crystal; space group; case; method; remark; result
clean Rh(111); -; "band of the symmetric Rh-C stretch of C bonded to O and three Rh (mixed with the skeletal bend at Rh bonded to C and 9 Rh; motion of the slab's own bonds; one mode per cell) at the reacting site after the step CoCp(CO)2 → Co(C5H5)(CO)* + CO*, cell covering 1.0 square nanometres"; DFT-PBEsol; "such values missed their lab check in r2SCAN+rVV10; the product may have lower forms"; harmonic normal-mode frequency 394 cm^-1
AlOs; Pm-3m; Fe_Os; DFT-r2SCAN; not checked against measurements; dissolution energy of Fe with elemental bulk Fe and Os as reference states 0.34 eV
bare Pt(110); -; recoil ejection of Pt from the surface, kick along the outward normal to the Pt atom, which has 7 Pt-Pt bonds to the surface and is outermost, 0.87 nm² cell at 0 K, one trajectory after a recoil of 6.973 eV; r2SCAN molecular dynamics; -; "Pt height change z(236.06 fs) − z(0) 3.53 Å; Pt height change z(314.06 fs) − z(0) 4.00 Å"
PtSi; Pnma; MnP-type structure, axes b < a < c, in shear on (010) along [001], other stresses relaxed; DFT-r2SCAN; in r2SCAN the structure is unstable, or nearly so, even before it's strained; "Cauchy shear stress at 19.2% shear strain 9.97 GPa; Cauchy shear stress at 21% shear strain 8.62 GPa"
2H-MoS2 (space group P63/mmc) with Sn replacing 4.17% of the Mo atoms (7.7×10²⁰ cm⁻³); -; bulk layered host, neutral dopants in periodic supercell geometry, lattice held at undoped r2SCAN+rVV10 values, site sym. mm2, w/o SOC; HSE06 on r2SCAN+rVV10 geometries; "not checked against measurements; another form is close in energy, and other methods may prefer it"; "magnetic moment per dopant atom 2 μ_B; μ(Sn) 0.04 μ_B; spin magnetic moment on the atoms coordinating Sn 0.03 μ_B"
monoclinic zirconia; P21/c; Hf_Zr-Y_Zr complex, charge +1, spin 1, about C1 symmetry, nucleus: O with 3 Zr at 2.09 to 2.40 Å and 1 O at 2.26 Å, 2.68 Å from the atom with the most spin; r2SCAN on HSE06 geometries; in a test radical the isotropic part was over 25% off the all-electron value; "isotropic hyperfine parameter a for ¹⁷O -44.9 MHz; anisotropic part b of the ¹⁷O hyperfine interaction (A∥ = a_iso + 2b) -31.7 MHz"
β-Si3N4(0001) with 6.0 NH2 and 6.0 NH per nm²; -; "band of the rock of NH2 bonded to Si (the 2nd highest in wavenumber of 3 such; one mode per cell) at the reacting site after the step N-H* + Hf(NMe2)4 → N-Hf(NMe2)3* + HNMe2, 1.5 nm² cell"; r2SCAN+rVV10; "not checked against measurements; the product may have lower forms"; IIR per cell (E ⊥ surface) 8.5 km/mol
rhombohedral antimony telluride; -; Ba_Sb, growth conditions chosen to minimise the dopant's formation energy, chemical potentials of -4 eV (Ba) and 0 eV (Sb) referenced to the elements; r2SCAN+rVV10 with HSE06 band edges; "an unsure finite-size correction; not checked against measurements"; "formation energy (charge -1, Fermi level at VBM) 1.11 eV; formation energy (EF = Eg/2) 0.89 eV"